cubic BaSnO$_3$ (barium stannate) (No. 221), cubic perovskite, [111] uniaxial-stress tensile loading, transverse and shear stresses relaxed by RPBE (remark: the same calculation in r2SCAN missed its lab check; in r2SCAN an instability sets in before the peak) → ideal tensile strength (first maximum of the true stress) 28.8 GPa
Cu (copper) (No. 225), ordered Bi-for-Cu substitution (1 per 16 Cu sites), neutral Cu$_{15}$Bi cell of space group Im-3m, uniaxial tension along [110], other stress components relaxed by RPBE (remark: not checked against measurements; earlier instabilities weren't tested) → ideal tensile strength (first maximum of the true stress) 2.93 GPa, nominal tensile strain at the stress maximum 7.5 %, ideal tensile strength change (σ$_{alloy}$ − σ$_{host}$)/σ$_{host}$ -33.9 %
AlN (aluminum nitride) (No. 186), ordered B-for-Al substitution (1 per 8 Al sites), WZ structure, P3m1 Al$_7$BN$_8$ cell, charge state q = 0, tension ∥ [0001], other σ$_{ij}$ = 0 by DFT (r2SCAN) (remark: not checked against measurements; the structure may change to another form before the highest stress; earlier instabilities weren't tested; the guest probably rearranges at a first, lower peak) → ideal tensile strength (a later, higher peak of the true stress) 34.0 GPa
cubic InAs (indium arsenide) (No. 216), under uniaxial tension along [221], all other stress components relaxed by DFT (PBEsol) (remark: the same calculation in r2SCAN missed its lab check) → ideal tensile strength (first maximum of the true stress) 9.28 GPa
ideal bcc W crystal, ideal tension perpendicular to (112), 0 K, in-plane lattice held, zero shear strain, minimum-size cell with no slip freedom by DFT (r2SCAN) (remark: not checked against measurements) → maximum normal stress in a first-principles tensile test 51.6 GPa
tetragonal Ti$_2$N (dititanium nitride) (No. 136), anti-rutile-type structure, in tension along [001], other stresses relaxed by DFT (PBEsol) (remark: the same calculation in r2SCAN missed its lab check) → ideal tensile strength (first maximum of the true stress) 42.5 GPa
tetragonal IrO$_2$ (iridium oxide) (No. 136), rutile-type, tension parallel to [110] (other stress components fully relaxed) by DFT (r2SCAN) (remark: this method missed its lab check; in r2SCAN an instability sets in before the peak) → ideal tensile strength (first maximum of the true stress) 39.0 GPa, ratio of theoretical strength to Young's modulus (σ$_{th}$/E) 0.083
Σ5 (210)[001] symmetric tilt grain boundary in CsCl-type NiAl, elongated perpendicular to the interface at 0 K, in-plane lattice constrained, 88-site bicrystal, least width 5.7 Å, interfaces separated by 14 Å, 450 eV cutoff by RPBE (remark: not checked against measurements; usually a few % past an instability) → maximum normal stress in a first-principles tensile test 16.4 GPa